1. novgorodovaite (CaCH$_{2}$O$_{3}$Cl), neutral missing Cl atom (v$_{Cl}$), 32-atom simulation cell, with respect to the elemental phases: DFT-PBEsol formation energy 3.62 eV
2. monoclinic C$_{5}$Hf$_{3}$Nb$_{2}$ [C2/m], neutral missing C atom (v$_{C}$) (site 2 of 3), 30-atom simulation cell, with respect to the elemental phases: DFT-r2SCAN formation energy 1.36 eV
3. Nb6CN2 [P-3m1], neutral C interstitial, 36-atom cell, from the pure elements: DFT-r2SCAN (remark: doubtful: it includes the strain energy of another functional's geometry) formation energy -0.01 eV
4. hexagonal MoSe$_{4}$Ta [P$\bar{6}$m2], neutral missing Se atom (v$_{Se}$) (next to 3 Mo), 24-atom simulation cell, with respect to the elemental phases: PET-MAD-S 1.6 (machine-learned potential) (remark: doubtful: it includes the strain energy of another functional's geometry) formation energy 3.11 eV
5. rhombohedral C$_{2}$NbV [R$\bar{3}$m], neutral missing Nb atom (Va$_{Nb}$), 28-atom simulation cell, with respect to the elemental phases: PET-OMAD-S (machine-learned potential) formation energy 4.46 eV
6. TaWSSe3 [P3m1], neutral Cu interstitial, 24-atom cell, from the pure elements: DFT-PBE (remark: doubtful: it includes the strain energy of another functional's geometry) formation energy 0.86 eV
7. tetragonal Bi$_{2}$Pd [I4/mmm], neutral missing Bi atom (v$_{Bi}$), Pd-rich limit, 27-atom supercell: PBE+D3(BJ) formation energy 0.59 eV
8. MgZnO2 [P3m1], neutral Mg vacancy, under -4.5% of biaxial strain in the (0001) plane, 36-atom cell, from the pure elements: DFT-PBEsol formation energy 8.26 eV
9. trigonal HfS$_{3}$SeZr [P3m1], neutral missing S atom (v$_{S}$) (site 2 of 3), 24-atom simulation cell, with respect to the elemental phases: PBE+D3(BJ) formation energy 4.35 eV
10. orthorhombic Ag$_{2}$AuIr [Pmm2], neutral antisite Ir on the Au sublattice (Ir$_{Au}$), 32-atom simulation cell, with respect to the elemental phases: DFT (LDA) (remark: doubtful: it includes the strain energy of another functional's geometry) formation energy 0.58 eV
11. Hf2Te3S3, neutral Hf vacancy (site 1 of 2) in a sheet, 32-atom cell, from the pure elements: DFT-PBE formation energy 4.12 eV
12. hexagonal C$_{2}$MoSi [P6$_{3}$mc], neutral missing Mo atom (v$_{Mo}$), 32-atom simulation cell, with respect to the elemental phases: DFT-PBEsol formation energy 2.77 eV
13. B2NP [R3m], neutral P-on-B antisite (next to 3 N and 1 P), 28-atom cell, from the pure elements: PET-OMat-S (machine-learned potential) formation energy 2.54 eV
14. trigonal AlAsB$_{2}$Sb$_{2}$ [P3m1], neutral missing Al atom (v$_{Al}$), 24-atom simulation cell, with respect to the elemental phases: DFT-PBEsol (remark: doubtful) formation energy 1.73 eV
15. monoclinic La$_{2}$LuO$_{6}$Sc [Pm], neutral missing O atom (v$_{O}$) (site 1 of 6), 30-atom simulation cell, with respect to the elemental phases: MACE-MPA-0 (machine-learned potential) formation energy 5.11 eV
16. AlSb [F-43m], neutral Al vacancy, 32-atom cell, Sb-rich: PET-OMat-S (machine-learned potential) formation energy 2.28 eV
17. orthorhombic Hf$_{2}$Si$_{8}$TiW [C222], neutral C interstitial (C$_{i}$), 24-atom simulation cell, with respect to the elemental phases: DFT (LDA) (remark: doubtful: it includes the strain energy of another functional's geometry) formation energy 2.21 eV
18. monoclinic C$_{6}$Hf$_{5}$Zr [C2/m], neutral missing C atom (v$_{C}$) (next to 4 Hf and 2 Zr), 24-atom simulation cell, with respect to the elemental phases: LAK (remark: doubtful: it includes the strain energy of another functional's geometry) formation energy 1.57 eV
19. rhombohedral AlCo [R$\bar{3}$m], neutral antisite Al on the Co sublattice (Al$_{Co}$), Al-rich limit, 32-atom supercell: DFT-PBEsol formation energy -0.21 eV
20. trigonal AlIn$_{5}$N$_{6}$ [P3m1], neutral Al self-interstitial (Al$_{i}$), 36-atom simulation cell, with respect to the elemental phases: DFT-r2SCAN (remark: doubtful: it includes the strain energy of another functional's geometry) formation energy 2.93 eV
21. TaNbC [P3m1], neutral O interstitial, 27-atom cell, from the pure elements: DFT-PBEsol formation energy -2.97 eV
22. rhombohedral Hf$_{2}$Se$_{6}$Zr [R$\bar{3}$], neutral Zr self-interstitial (Zr$_{i}$), 36-atom simulation cell, with respect to the elemental phases: MACE-MPA-0 (machine-learned potential) (remark: doubtful: it includes the strain energy of another functional's geometry) formation energy -1.74 eV
23. trigonal Se$_{6}$Sn$_{2}$Ti [P$\bar{3}$m1], neutral antisite Sn on the Ti sublattice (Sn$_{Ti}$), 36-atom simulation cell, with respect to the elemental phases: PBE+D3(BJ) formation energy 2.17 eV
24. tetragonal SnTeZr [P4/nmm], neutral Zr self-interstitial (Zr$_{i}$), 24-atom simulation cell, with respect to the elemental phases: LAK (remark: doubtful: it includes the strain energy of another functional's geometry) formation energy 4.95 eV
25. trigonal Cu$_{2}$GaO$_{4}$Sc [P$\bar{3}$m1], neutral antisite Sc on the Cu sublattice (Sc$_{Cu}$), 32-atom simulation cell, with respect to the elemental phases: DFT-PBEsol formation energy -1.46 eV
26. Hf2S [P63/mmc], neutral N interstitial, 24-atom cell, Hf-rich: DFT-PBEsol formation energy -3.92 eV
27. trigonal GeSi$_{3}$ [P3m1], neutral missing Ge atom (v$_{Ge}$), (0001) biaxial strain ε = -1.5%, 36-atom cell, Si-rich limit: DFT (LDA) (remark: doubtful: it includes the strain energy of another functional's geometry) formation energy 3.51 eV
28. hexagonal MoS$_{2}$Se$_{2}$Ta [P$\bar{6}$m2], neutral antisite S on the Se sublattice (S$_{Se}$), 24-atom simulation cell, with respect to the elemental phases: PBE+D3(BJ) formation energy -0.46 eV
29. monoclinic Hf$_{5}$N$_{5}$O$_{2}$ [C2/m], neutral missing Hf atom (v$_{Hf}$) (next to 5 N and 1 O), 36-atom simulation cell, with respect to the elemental phases: DFT-r2SCAN formation energy 6.17 eV
30. monoclinic S$_{4}$SeSn$_{4}$Te$_{3}$ [Cm], neutral antisite Se on the Sn sublattice (Se$_{Sn}$) (next to 4 S, 1 Se and 1 Te), 24-atom simulation cell, with respect to the elemental phases: DFT-PBEsol formation energy 1.71 eV
31. hexagonal CInNbSc [P6$_{3}$mc], neutral missing Nb atom (v$_{Nb}$), 32-atom simulation cell, with respect to the elemental phases: DFT-PBE formation energy 4.73 eV
32. GeBi4Te7 [P-3m1], neutral Ge interstitial, 36-atom cell, from the pure elements: PET-OMat-S (machine-learned potential) (remark: doubtful: it includes the strain energy of another functional's geometry) formation energy 1.39 eV